DFT results

H interstitial near the interface of coherent Si₀.₇₅Ge₀.₂₅ on Si(001) (bonded to 2 Si (charge +1) or 1 Si (charge -1), 4.1 Å into Si from interface 1) was studied in r2SCAN (remark: one site in one model; a metastable level in HSE06; its depth differs with its charge; the same calculation in HSE06 missed its lab check), where its Fermi level position above the Si₀.₇₅Ge₀.₂₅ VBM where the stable charge state changes between +1 and 0 equals 0.35 eV.
Si dangling bond (Ge, O, Si back bonds) near the interface in HfO₂/SiO₂/Si₀.₇₅Ge₀.₂₅(001) strained to match Si (0.6 Å into the Si₀.₇₅Ge₀.₂₅ from interface 1, its upper (001) face against SiO₂) was studied in HISS (remark: one site in one model; one charge is only metastable; the same calculation in HSE06 failed its lab check on Si and SiC), where its Fermi level position above the Si₀.₇₅Ge₀.₂₅ VBM where the stable charge state changes between 0 and -1 equals 1.44 eV.
the •Si≡Si_2Ge defect in the near-interface region of nitrided SiO₂ on Si-lattice-matched strained Si₀.₇₅Ge₀.₂₅(110) (at a depth of 0.7 Å in the Si₀.₇₅Ge₀.₂₅ from interface 1) was studied in TASK (remark: one site in one model; one charge is only metastable; the same calculation in HSE06 failed its lab check on Si and SiC), where its Fermi level position above the Si₀.₇₅Ge₀.₂₅ VBM where the stable charge state changes between +1 and 0 equals -0.39 eV.